DFT results

* MoO2Cl2 adsorbed on Mo(110) precovered with 10.7 CO per nm², 1.12 nm² cell: rev-vdW-DF2 (remark: it may split as it lands) shortest bond from adsorbate Mo to surface Mo 2.75 Å, nearest surface Mo distance from adsorbate Cl 2.56 Å, nearest surface Mo distance from adsorbate O 2.00 Å, longest molybdenum-chlorine bond length in the adsorbate 2.49 Å, longest molybdenum-oxygen bond length in the adsorbate 2.37 Å